DFT results

half-Heusler GdNiBi, neutral Ni_Bi center, 24-atom supercell; PBEsol; mean outward shift of the defect site's first shell of neighbours: 0.034 Å; largest shift of a host atom: 0.101 Å
TiNiGeSi in Pmn21, No. 31; r2SCAN; lattice constant a: 3.824 Å; lattice constant b: 5.639 Å; lattice constant c: 5.050 Å; density: 6.322 g/cm³; mean distance to the nearest neighbour: 2.415 Å; shortest distance between two atoms: 2.328 Å
Rb3FeO3 in C2/m, No. 12, F_O center (5-fold site), site fraction 1/12; r2SCAN+rVV10; substitution energy: -0.9 eV
MgPdNiIn in F-43m, Cu substituting for Pd, 25% Cu; SCAN; density of states within about 0.4 eV of the Fermi level: 0.475 states/eV per atom
Mo2GaC MAX phase in P63/mmc, No. 194, Mg_Ga center, site fraction 1/8; PBEsol; density of states within about 0.4 eV of the Fermi level: 0.564 states/eV per atom
ordered Ga0.25Al0.75P in Pmm2, No. 25, Sn_Al center (site 1 of 2), site fraction 1/12; r2SCAN; lattice constant a: 3.879 Å; lattice constant b: 7.743 Å; lattice constant c: 5.505 Å; mean distance from the doped site to its 4 nearest neighbours: 2.532 Å; change in volume per atom: 1.213 %
In3Ga3Al2P8 in Pm, No. 6, Si_Ga center (site 1 of 3), site fraction 1/6; PBEsol (remark: doubtful); net spin moment of the cell: 0.443 μB; largest spin moment on one atom: 0.045 μB
WSi2C3 in P3m1, neutral C vacancy (next to 4 Si), 24-atom cell; PBEsol; density of states within about 0.4 eV of the Fermi level: 0.333 states/eV per atom